DFT results

| formula | case | functional | remark | result |
|---|---|---|---|---|
| SiBrCl adsorbed on Si-terminated hexagonal MoSi2(10-11) | - | RPBE//rev-vdW-DF2 | the same calculation in rev-vdW-DF2 missed its lab check; some starts fell apart, so it may be short-lived | ΔE<sub>f</sub> [HCl(g)/SiH<sub>4</sub>(g)/HBr(g)/H<sub>2</sub>(g) reference] -1.71 eV |
| nitrogen vacancy (V_N) in the vicinity of the Si<sub>4</sub>O<sub>5</sub>N<sub>2</sub>/Si(001) interface | depth 2.1 Å in a-Si<sub>4</sub>O<sub>5</sub>N<sub>2</sub> from interface 1, site with 3 Si bonds, Fermi level at the Si valence-band maximum, referenced to N<sub>2</sub> molecules | HSE | one site in one model; the defect moves or rebonds away from this site; not checked against measurements | formation energy (q = +1) 2.99 eV |
| adsorbed Ti(NH)Br<sub>4</sub> on N/Ti-terminated TiN(100) | - | optB88-vdW//rev-vdW-DF2 | the same calculation in rev-vdW-DF2 missed its lab check | formation energy w.r.t. Ti(s) + HBr(g) + NH<sub>3</sub>(g) + H<sub>2</sub>(g) -8.95 eV |
| CH<sub>3</sub>C(C)CHCC adsorbed on Ru(0001) already carrying 11.8 O adatoms per square nanometre | periodic surface cell of 1.02 square nanometres | RPBE//rev-vdW-DF2 | the same calculation in rev-vdW-DF2 missed its lab check on clean surfaces | reaction energy of formation from gaseous CH<sub>4</sub> and gaseous H<sub>2</sub> 9.93 eV; E<sub>ads</sub> − E<sub>ads</sub>(clean surface), positive if weaker 2.40 eV |